{"compound": "SnSi3Ge4", "space_group": "P-43m", "method": "AM05", "mixing enthalpy with respect to F-43m SiGe and F-43m SnGe [meV per atom]": 37.15}
{"compound": "Sn3SiGe4", "space_group": "P-43m", "method": "GFN1-xTB (tight binding)", "mixing enthalpy with respect to F-43m SiGe and F-43m SnGe [meV per atom]": -22.77}